MS2 run on cubic perovskite barium zirconate finished: me* = 0.50 m0
HSEsol run on zinc chloride, nanosheet finished: E_vac − E_CBM = 2.57 eV